First-principles data

Pm at the Ag position in orthorhombic AgTaS$_{3}$ (Cmcm) (Δμ at the growth limit of lowest defect ΔH$_{f}$) was studied in r2SCAN with HSE06 band edges (remark: further charges may be stable), where its formation energy with Fermi level at valence band top (charge +2) equals 1.48 eV, its formation energy with Fermi level at valence band top (charge +1) equals 1.76 eV and its formation energy with Fermi level at valence band top (charge 0) equals 2.12 eV. Se vacancy in MgHgZn2Se4 (I-42m) (in the growth that favours it most) was studied in r2SCAN+rVV10 with HSE06 band edges, where its formation energy with Fermi level at valence band top (charge +2) equals 0.49 eV, its formation energy with Fermi level at valence band top (charge +1) equals 1.64 eV, its formation energy with Fermi level at valence band top (charge 0) equals 1.85 eV, its formation energy with Fermi level at valence band top (charge -1) equals 4.34 eV and its formation energy with Fermi level at valence band top (charge -2) equals 6.37 eV. Within r2SCAN+rVV10 with HSE06 band edges, a S vacancy in monoclinic Cd$_{3}$Se$_{2}$S (Cc) (Δμ at the growth limit of lowest defect ΔH$_{f}$) (remark: further charges may be stable) is found to have a formation energy with Fermi level at valence band top (charge +2) of -0.47 eV and a formation energy with Fermi level at valence band top (charge 0) of 1.37 eV. Interstitial Sb in Sb2Te3 (C2/m) (in the growth that favours it most) was studied in r2SCAN+rVV10 with HSE06 band edges (remark: further charges may be stable; From another starting structure this defect rearranged the whole cell, so a lower form exists, its energies are upper limits, and its levels may be wrong), where its formation energy with Fermi level at valence band top (charge +3) equals 0.53 eV, its formation energy with Fermi level at valence band top (charge +2) equals 0.85 eV and its formation energy with Fermi level at valence band top (charge +1) equals 0.98 eV. Within r2SCAN with HSE06 band edges, Mg at the Sc position in orthorhombic SrCuScSe$_{2}$S (Cmcm) (Δμ at the growth limit of lowest defect ΔH$_{f}$) is found to have a formation energy with Fermi level at valence band top (charge 0) of 0.92 eV and a formation energy with Fermi level at valence band top (charge -1) of 0.94 eV. Within r2SCAN+rVV10 with HSE06 band edges, Mg at the Dy position in rhombohedral NaDySe$_{2}$ (R$\bar{3}$m) (Δμ at the growth limit of lowest defect ΔH$_{f}$) (remark: further charges may be stable) is found to have a formation energy with Fermi level at valence band top (charge 0) of 0.81 eV and a formation energy with Fermi level at valence band top (charge -1) of 1.11 eV. An O interstitial in rock-salt SrO (Fm$\bar{3}$m) (Δμ at the growth limit of lowest defect ΔH$_{f}$) was studied in r2SCAN with HSE06 band edges, where its formation energy with Fermi level at valence band top (charge 0) equals 1.66 eV, its formation energy with Fermi level at valence band top (charge -1) equals 5.10 eV and its formation energy with Fermi level at valence band top (charge -2) equals 7.89 eV. Mg on Na's site in KNa2BO3 (Pmmn) (in the growth that favours it most) was studied in r2SCAN with HSE06 band edges (remark: further charges may be stable), where its formation energy with Fermi level at valence band top (charge +1) equals -2.56 eV and its formation energy with Fermi level at valence band top (charge -1) equals 7.00 eV.